DFT results

Formula & Space group & Method & Remark & Formation energy from the elements [eV atom⁻¹] \\
\hline
rhombohedral PbSc₂SnO₆ & R32 & r²SCAN & doubtful: it includes the strain energy of another functional's geometry & -2.54 \\
tetragonal TaRuCoPt & P4mm & GGA-PBE & - & -0.16 \\
TiSiC2 & P3m1 & SevenNet-0 (machine-learned potential) & - & -0.25 \\
tetragonal Na₅NiSO₂ & P4/mmm & GGA-PBEsol & - & -1.08 \\